DD-RSH-CAM predicts that a tantalum-on-aluminum substitution in CuAu-I Ga0.5Al0.5As (an ordered alloy) has a highest thermodynamically stable charge state of 2 e and a lowest stable defect charge state of 0.00 e.
r2SCAN+rVV10 predicts that an unsupported (110) nanosheet comprising 8 cationic layers of t-Hf0.5Zr0.5O2 (P42/nmc) (indexed on a 3.6 × 3.6 × 5.2 Å cell, Hf and Zr in alternate planes, with 2 × (O replaced by 2 F) on each face per 26 Å² cell) (remark: not checked against measurements; it may have no barrier to the lower form; only metastable) has an effective coordination number CN_eff for cation plane 1, starting from the termination with the higher vacuum level of 6.9, an effective coordination number CN_eff for cation plane 2, starting from the termination with the higher vacuum level of 6.8, an effective coordination number CN_eff for cation plane 3, starting from the termination with the higher vacuum level of 6.7, an effective coordination number CN_eff for cation plane 4, starting from the termination with the higher vacuum level of 6.6, an effective coordination number CN_eff for cation plane 5, starting from the termination with the higher vacuum level of 6.7 and an effective coordination number CN_eff for cation plane 6, starting from the termination with the higher vacuum level of 6.7.
r2SCAN with HSE06 band edges gives a tin-on-selenium substitution in ZnSe (zinc monoselenide) (remark: may be too deep) a ZPL position for electron capture by a center of charge +1 of 1.49 eV, a Franck–Condon shift for electron capture at charge +1 of 0.50 eV, a mean phonon energy ħω for electron capture at q = +1 of 16 meV, a lower limit of the Huang-Rhys parameter for electron capture at q = +1 of 30.7, a classical energy barrier to non-radiative electron capture by the defect in charge state +1 of 0.50 eV and a free-to-bound emission linewidth at 300 K (electron capture in charge state +1) of 0.38 eV.
harmonic transition-state theory on r2SCAN+rVV10//rev-vdW-DF2 predicts that the reaction MoO2(acac)* → MoO(acac)* + O* on Mo(321) (acac: acetylacetonate) (remark: the same calculation in rev-vdW-DF2 missed its lab check on barriers) has a log10 of the forward rate coefficient in s⁻¹ at 200 °C of 9.6, a log10 of the forward rate coefficient in s⁻¹ at 300 °C of 10.2, a log10 of the forward rate coefficient in s⁻¹ at 400 °C of 10.6 and a common logarithm of the rate constant of the back reaction in s⁻¹ per site, at 300 °C and unit coverages of 1.9.
PBEsol + Boltzmann transport with a constant mean free path gives Nb3Se4 (P63/m) (r2SCAN structure) (remark: the same calculation in r2SCAN missed its lab check; the mean Hall coefficient's sign depends on the scattering that is assumed; so anisotropic that a polycrystal's value can lie far from the mean) a Hall carrier density at 295 K from the absolute value of the average Hall coefficient of 0.342 ×10²² cm⁻³.
RPBE//rev-vdW-DF2 predicts that the reaction Rh(Cp)* → Rh* + (Cp)* on Si-terminated MnP-type RhSi(011) (axes b < a < c) (remark: this method puts whole depositions too far uphill) has a reaction energy with each species adsorbed separately of 1.60 eV.
r2SCAN-D4//PBE0-D3(BJ) predicts that the gas-phase reaction Rh(Me-amd)(cod) + NH3 → Rh(NH2)(cod) + HMe-amd (Me-amd: N,N'-dimethylacetamidinato, cod: 1,5-cyclooctadiene) (remark: not checked against measurements; the saddle lies below the separated products; the reactants first form a complex; the barrier from the reactants' complex may be much higher) has a one-step activation enthalpy at 298 K relative to the separated reactants of -13.1 kJ mol⁻¹.
HSE06 hybrid DFT predicts that polar orthorhombic (Pca21) HfO2 with Y on 3.12% of the cation sites, Gd on 3.12% of the cation sites and compensating vacancies on 1.56% of the O sites (stress-free, one quasi-random Hf30YGdO63 cell) (remark: not checked against measurements) has an arithmetic mean of the Voigt and Reuss bulk moduli of 210 GPa and a Hill-averaged shear modulus of 108 GPa.
RPA@PBEsol on r2SCAN+rVV10 geometries gives a bilayer of MoSSe (S-Mo-Se from the bottom) on WSe2 midway between AbA BaB and AbA CbC stacking (sites lettered from the bottom, anions in capitals, strained to a common lattice) (remark: not checked against measurements; sensitive to the layer spacing, which this method didn't relax) a relative energy with respect to AbA BaB stacking of 22.31 meV per unit cell.
rev-vdW-DF2 predicts that SiHN(CH3)2* on Ni/Si-terminated NiSi(111) has a smallest bond length between N of the adsorbate and Si of the surface of 1.95 Å, a d_min(Si_ads-Si_surf) of 2.36 Å, a smallest bond length between Si of the adsorbate and Ni of the surface of 2.43 Å, a length of the C–N bond in the adsorbed state of 1.49 Å, a length of the N–Si bond in the adsorbed state of 1.97 Å and a length of the Si–H bond in the adsorbed state of 1.51 Å.
HSE06 ΔSCF on r2SCAN geometries gives the amorphous phase of In-Ga-Zn-O with 1:3:6 cation stoichiometry (defect-free) (remark: such values missed their lab check; a learned potential made the glass) a change in the mean binding-energy difference O 1s less Ga 2p (relative to crystalline β-Ga2O3, mean over 4 quenched samples) of -0.22 eV, a change in the mean binding-energy difference O 1s less Ga 2p (relative to crystalline β-Ga2O3, lowest of 4 quenched samples) of -0.27 eV, a change in the mean binding-energy difference O 1s less Ga 2p (relative to crystalline β-Ga2O3, highest of 4 quenched samples) of -0.17 eV, a 1σ spread of the change in the mean binding energy difference (O 1s − Ga 2p) across 4 quenched samples of 0.05 eV, a change in the mean binding-energy difference O 1s less In 3d (relative to crystalline In2O3, mean over 4 quenched samples) of 0.18 eV and a change in the mean binding-energy difference O 1s less In 3d (relative to crystalline In2O3, lowest of 4 quenched samples) of 0.01 eV.
DD-r2SCAN gives Te on O's site in monoclinic ZrO2 (P21/c) (on the O site with 4 Zr neighbours at a mean 2.21 Å, net spin 0 μB at charge +6 and 1 μB at charge +5) (remark: it has rearranged away from the named sites; one charge is never the lowest (negative U); an unsure charge correction; such values missed their lab check) an E_em for electron capture at q = +6 (vertical, if radiative) of 2.00 eV.